Computed values

Formula  Symmetry  Functional  Result
RuOF3  P212121  r2SCAN  mean force-constant self-term for Ru 720 N/m; mean force-constant self-term for O 291 N/m; mean force-constant self-term for F 167 N/m
SrCr2As2  I4/mmm  r2SCAN  mean force-constant self-term for Sr 52 N/m; mean force-constant self-term for Cr 123 N/m; mean force-constant self-term for As 126 N/m